| Formula | Symmetry | System | Method | Remark | Result | experimental value |
|---|---|---|---|---|---|---|
| CaPd3Al2 | P6/mmm | - | TPSS | doubtful | density of states within about 0.4 eV of the Fermi level 0.290 states/eV per atom | - |
| SrAg9Zn3 | C2/m, #12 | neutral O_i, 26-atom cell | HSE03 | - | density of states within about 0.4 eV of the Fermi level 0.279 states/eV per atom | - |
| zinc blende indium mononitride | - | - | MACE-MPA-0 (machine-learned potential) | - | formation energy 0.05 eV/atom | InN (wurtzite, P63mc): formation enthalpy = -19.3 kJ/mol |
| TiSn2TaS8 | - | neutral S vacancy (next to 2 Sn and 1 Ti) in a sheet, 36-atom cell | r2SCAN | - | density of states within about 0.4 eV of the Fermi level 0.135 states/eV per atom | - |
| BaIrGa2 | P6_3/mmc, #194 | - | SG4 | - | density of states within about 0.2 eV of the Fermi level 0.782 states/eV per atom | - |
| Mg2PdO4 | Imma | neutral Mg vacancy (4-fold site), 56-atom cell, from the pure elements | HSE06 | doubtful: it includes the strain energy of another functional's geometry | formation energy 8.79 eV | - |
| SnSi9 | I-4 | neutral Sn interstitial, 30-atom cell, Sn-rich | MS1 | doubtful: it includes the strain energy of another functional's geometry | formation energy 4.94 eV | - |
| Na3InCl6 | R3 | Hg substituting for Na (site 3 of 3), 1 in 9 | SCAN | - | net spin moment of the cell 1 μB; largest spin moment on one atom 0.438 μB | - |
| Rb7Au5O2 | Immm | neutral O vacancy, 28-atom cell, from the pure elements | LDA | doubtful: it includes the strain energy of another functional's geometry | formation energy 3.75 eV | - |
| Sc4BiSb2 | I-42d | neutral Sb vacancy, 28-atom cell, from the pure elements | r²SCAN+SOC | doubtful: it includes the strain energy of another functional's geometry | formation energy 3.86 eV | - |
| Sr3Zn6Ga3Pb2Ge | Fmm2, #42 | - | LDA | - | density of states within about 0.4 eV of the Fermi level 0.274 states/eV per atom | - |
| Ti2ZnGa | P4/mmm, #123 | - | PBEsol | - | density of states within about 0.4 eV of the Fermi level 0.855 states/eV per atom | - |
| Pd2NiTe2(010) slab | Ibam, #72 | 11.3 Å film | r2SCAN | - | density of states within about 0.2 eV of the Fermi level 0.501 states/eV per atom | - |
| ScAg3Zn8 | P3m1, #156 | - | r2SCAN | doubtful | energy of mixing from ScZn2 and AgZn2 in the P63/mmc structure -13.96 meV/atom | - |
| orthorhombic thallium monobromide | - | neutral v_Br, 24-atom cell | LDA | doubtful | net spin moment of the cell 0.109 μB; largest spin moment on one atom 0.006 μB | - |
| Sr2AuN | R-3m | (11-20) surface, 3.8 Å film | PET-OMAD-S (machine-learned potential) | - | surface energy 0.53 J/m2 | - |